[LAK with a full core hole on r2SCAN geometries] amorphous InZnO_x (In/Zn = 1/2), O atom (neighbours Zn at 1.96 Å (which has 4 O), Zn at 2.00 Å (4 O), Zn at 2.12 Å (5 O), In at 2.23 Å (6 O)), pristine structure from quench run 4, 1 eV line broadening, absolute energy scale set by the measured peak of ZnO (remark: not checked against measurements; a learned potential made the glass): oxygen K-edge photoabsorption cross section at peak 1 of 2 = 1.22 Mb, O K-edge absorption cross section at the 2nd of 2 peaks = 0.73 Mb
[HSE] monoclinic hafnium(IV) oxide, scandium–tungsten complex (Sc(Hf)–W(Hf)), charge +2, spin 1/2, about C1 symmetry, nucleus: O with 1 W at 1.98 Å, 1 Hf at 2.10 Å and 1 Sc at 2.10 Å, 2.75 Å from the atom with the most spin: integrated p spin density inside the atomic PAW sphere = 0.022 electrons
[LAK on r2SCAN geometries] amorphous InZnO_x (In/Zn = 1/1), H atom (neighbours Zn at 1.64 Å (which has 3 O), In at 1.91 Å (4 O); nearest O at 2.90 and 2.96 Å) at an O vacancy holding one H (charge 0; as H on metal; the missing O was bonded to 1 In and 2 Zn; nearest metals Zn at 1.6 Å, In at 2.1 Å, Zn at 2.3 Å, In at 2.9 Å and Zn at 3.4 Å) (remark: not checked against measurements; a learned potential made the glass; this form is never the stable one in HSE06): Fermi contact term of the ¹H hyperfine interaction = 44 MHz, principal value of A(¹H) with the smallest magnitude = 40.3 MHz, principal value of A(¹H) with the second-largest magnitude = 40.7 MHz, principal ¹H hyperfine coupling constant of greatest magnitude = 51.0 MHz
[HSE] 4H-carborundum, gallium–vacancy complex (Ga(Si)–Va(Si)), both defect sites at hexagonal (h) Si positions, net magnetization 2 μB in charge state -1 and 3 μB in charge state -2 (remark: the same atoms are lower as another defect; the spin is unsure; may be a broken-symmetry spin state; the pair isn't bound at some charges): generalized coordinate change ΔQ, charge states -1/-2 = 0.66 amu^½ Å, max. atomic displacement, -1/-2 = 0.06 angstrom
[r²SCAN] Co substituting for Si at the (131) twin boundary in C54 TiSi2, one solute atom per 0.73 nm², with a the shortest axis and c the longest (remark: not checked against measurements): E_seg,min (from a substitutional site in bulk TiSi₂, negative if bound) = -1.22 eV
[RPBE//rev-vdW-DF2] CHOH on CO-precovered Ir(211) (9.1 CO/nm²), supercell area of 1.09 nm² (remark: the same calculation in rev-vdW-DF2 missed its lab check on clean surfaces): E_f [CH₄(g)/H₂O(g)/H₂(g) reference] = 2.44 eV, adsorption energy difference from the bare surface (positive if weaker) = 1.35 eV
[r²SCAN] interstitial carbon near the 4H-SiC(112̄0)/SiO₂ interface, depth 0.7 Å in amorphous SiO₂ measured from interface 2, bonds to 1 C and 1 O in the +2 charge state and to 1 O and 2 Si in the -2 state (remark: one site in one model; includes a wider rearrangement of the stack; the same calculation in HSE06 missed its lab check): +2/0 CTL referenced to the 4H-SiC VBM = 0.64 eV
[r2SCAN+rVV10] ferroelectric Pca2_1 HfO₂(001) film sandwiched between Mo(110) electrodes under short-circuit conditions, 8 cation planes thick, bcc Mo strained to fit the film, abrupt single-domain model, polarization counted from cubic fluorite, with 1/2 O removed for each outermost cation at its top interface, polarized away from the top interface, planes counted from the interface that the polarization points away from (remark: not checked against measurements): local density of states at the Fermi energy in cation plane 7 = 0.0079 per eV per cation, local density of states at the Fermi energy in cation plane 8 = 0.20 per eV per cation
[RPBE//r2SCAN+rVV10] otherwise H-covered diamond(001)-2×1, reaction PH2* → PH* + H* (decomposition of an adsorbed fragment; the group's H moves to a surface C atom that is bonded to its site) at the two atoms of one dimer (C-PH2 and bare C), 1.01 nm² cell (remark: r2SCAN+rVV10 missed its lab check on barriers): Ea = 0.59 eV, reverse activation energy = 1.59 eV
[r²SCAN] amorphous InGaO_x (In/Ga = 1/1), O atom (bonded to 1 In and 3 Ga; to 1 In and 2 Ga without the defect; 2.61 Å from the defect) at interstitial H (charge -1; as H on metal; nearest metals Ga at 1.7 Å, Ga at 2.0 Å, In at 3.1 Å, In at 3.1 Å and In at 3.3 Å) (remark: not checked against measurements; a learned potential made the glass; usually not the lowest form at this charge; without the cell's charged background, about 0.2 eV higher per unit of positive charge; with the core hole its sign may differ): O 1s binding energy shift in the initial-state approximation, relative to the O mean in the pristine film = 0.16 eV, initial-state oxygen 1s core-electron binding energy minus that of the same atom without the defect = -0.19 eV
[harmonic transition-state theory on r2SCAN+rVV10//rev-vdW-DF2] step HCOOH* → CHOH* + O* on DMBD-precovered Ru(101̄5) (1.2 DMBD/nm²), 1.69 nm² cell, dmbd: 2,3-dimethylbutadiene (remark: the same calculation in rev-vdW-DF2 missed its lab check on clean surfaces' barriers; any barrier to entering the layer is left out): log10 of the reactive sticking coefficient at 300 °C, neglecting site blocking by the layer = 0.0
[rev-vdW-DF2] CH₃CH(CH₃)OH/Rh(111) precovered with hfac at a density of 1.3 nm⁻², 1.57 nm² cell, hfac: hexafluoroacetylacetonate: shortest O-Rh distance (adsorbate O, surface Rh) = 2.17 angstrom, largest C-C bond length inside the adsorbate = 1.52 angstrom, C–O bond length in the adsorbate = 1.47 angstrom